{"compound": "polar orthorhombic (Pca21) Hf0.5Zr0.5O2 with Sr on 6.25% of the cation sites and compensating vacancies on 3.12% of the O sites", "system": "(111) film at 0% biaxial strain, one quasi-random Hf15Zr15Sr2O62 cell, lowest unconstrained path found for polarization reversal in 32 formula units", "method": "r2SCAN+rVV10", "VTS per cation [Å3]": 33.84, "computed band gap (at the transition state) [eV]": 4.21}
{"compound": "zinc blende ZnS with Mg on 50% of the cation sites", "system": "stress-free, one quasi-random Zn24Mg24S48 cell", "method": "r2SCAN+rVV10", "cell volume per cation [Å3]": 41.77}
{"compound": "wurtzite GaN with Lu on 33.3% of the cation sites", "system": "(0001) film at -3% biaxial strain, one quasi-random Ga32Lu16N48 cell, uniform polarization reversal through the layered hexagonal structure", "method": "r2SCAN+rVV10", "VTS per cation [Å3]": 25.90, "axial ratio c/a of the saddle-point configuration": 1.731, "computed band gap (at the transition state) [eV]": 1.72}
{"compound": "hexagonal wurtzite Zn₀.₆₇Mg₀.₃₃O with 4.17% anion-site Se doping", "system": "stress-free, one quasi-random Zn32Mg16O46Se2 cell, lowest unconstrained path found for polarization reversal in 48 formula units", "method": "r2SCAN+rVV10", "VTS per cation [Å3]": 24.55, "axial ratio c/a of the saddle-point configuration": 1.584, "computed band gap (at the transition state) [eV]": 1.89}
{"compound": "layered hexagonal GaN co-doped with 33.3 cat% Ca and 16.7 cat% Nb, held flat", "system": "stress-free, one quasi-random Ga24Ca16Nb8N48 cell", "method": "r2SCAN+rVV10", "cell volume per cation [Å3]": 26.40, "axial ratio c/a": 1.232}
{"compound": "(Mg, Si)-codoped w-AlN with Mg on 16.7% and Si on 16.7% of cation sites", "system": "(0001) film at +3% biaxial strain, one quasi-random Al32Mg8Si8N48 cell, uniform polarization reversal through the layered hexagonal structure", "method": "r2SCAN+rVV10", "VTS per cation [Å3]": 19.02, "axial ratio c/a of the saddle-point configuration": 1.328, "computed band gap (at the transition state) [eV]": 3.49}
{"compound": "(Li, Ta)-codoped w-GaN with Li on 16.7% and Ta on 16.7% of cation sites", "system": "stress-free, one quasi-random Ga32Li8Ta8N48 cell, lowest unconstrained path found for polarization reversal in 48 formula units", "method": "r2SCAN+rVV10", "VTS per cation [Å3]": 23.92, "axial ratio c/a of the saddle-point configuration": 1.595, "computed band gap (at the transition state) [eV]": 0.76}
{"compound": "Hf₀.₅Zr₀.₅O₂ (polar orthorhombic Pca2₁) doped with Lu on 6.25% of the cation sublattice and charge-balanced by vacancies on 1.56% of O sites", "system": "(001) film at +2% biaxial strain, one quasi-random Hf15Zr15Lu2O63 cell, uniform polarization reversal with oxygen crossing the cation planes, through Pbcm", "method": "r2SCAN+rVV10", "VTS per cation [Å3]": 33.58, "computed band gap (at the transition state) [eV]": 3.49}
{"compound": "Ca-Sn codoped zincblende GaN with 8.33% and 8.33% of the cations replaced, respectively", "system": "stress-free, one quasi-random Ga40Ca4Sn4N48 cell", "method": "r2SCAN+rVV10", "cell volume per cation [Å3]": 24.10}
{"compound": "wurtzite Al0.75Sc0.25N with Zn on 2.08% of the cation sites and Hf on 2.08% of the cation sites", "system": "stress-free, one quasi-random Al34Sc12HfZnN48 cell, uniform polarization reversal through the layered hexagonal structure", "method": "r2SCAN+rVV10", "VTS per cation [Å3]": 21.62, "axial ratio c/a of the saddle-point configuration": 1.289, "computed band gap (at the transition state) [eV]": 2.31}
{"compound": "Pca2₁ ZrO₂", "system": "clamped to the polar phase's (011) plane at +1% biaxial strain, in its own lowest orientation", "method": "r2SCAN+rVV10", "cell volume per cation [Å3]": 34.29, "average in-plane stress (positive = tensile, negative = compressive) [GPa]": 3.4}
{"compound": "polar Pca2₁ phase of ZrO₂ with 3.12 cat.% La and H on 1.56% of anion sites", "system": "stress-free, one quasi-random Zr31LaO63H cell, uniform polarization reversal with the polar and spacer layers swapping roles", "method": "r2SCAN+rVV10", "VTS per cation [Å3]": 34.34, "computed band gap (at the transition state) [eV]": 4.48}
{"compound": "Hf₀.₅Zr₀.₅O₂:(Sc,V) in the polar Pca2₁ phase, on 9.38% and 9.38% of cation sites respectively", "system": "stress-free, one quasi-random Hf13Zr13Sc3V3O64 cell, uniform polarization reversal with oxygen crossing the cation planes, through Pbcm", "method": "r2SCAN+rVV10", "VTS per cation [Å3]": 32.13, "computed band gap (at the transition state) [eV]": 2.04}
{"compound": "ferroelectric Pca21-phase Hf₀.₅Zr₀.₅O₂ with uncompensated V_O (1.56% of O sites)", "system": "clamped to the polar phase's (111) plane at +2% biaxial strain, in its own lowest orientation, one quasi-random Hf16Zr16O63 cell", "method": "r2SCAN+rVV10", "cell volume per cation [Å3]": 34.23, "average in-plane stress (positive = tensile, negative = compressive) [GPa]": 6.9}
{"compound": "ZrO₂:(La,Ta) in the polar Pca2₁ phase, on 6.25% and 6.25% of cation sites respectively", "system": "(001) film at 0% biaxial strain, one quasi-random Zr28La2Ta2O64 cell, uniform polarization reversal through the tetragonal structure", "method": "r2SCAN+rVV10", "VTS per cation [Å3]": 34.55, "computed band gap (at the transition state) [eV]": 4.31}
{"compound": "(Zn, Ti)-codoped w-GaN with Zn on 8.33% and Ti on 8.33% of cation sites", "system": "(0001) film at -2% biaxial strain, one quasi-random Ga40Zn4Ti4N48 cell, uniform polarization reversal through the layered hexagonal structure", "method": "r2SCAN+rVV10", "VTS per cation [Å3]": 21.89, "axial ratio c/a of the saddle-point configuration": 1.646, "computed band gap (at the transition state) [eV]": 2.15}